Calculated properties

compound	method	remark	migration energy of the Ta–vacancy pair on Rh sites along [001] [eV]	migration energy of the Ta–vacancy pair on Rh sites along [12̄0] [eV]	energy barrier for Ta interstitial or interstitialcy migration along [001] [eV]	energy barrier for Ta interstitial or interstitialcy migration along [12̄0] [eV]
GB diffusion of Ta in the Σ5 (210)[001] symmetric tilt GB of fcc Rh	PBEsol	the same calculation in r2SCAN missed its lab check	1.36	1.66	1.40	1.72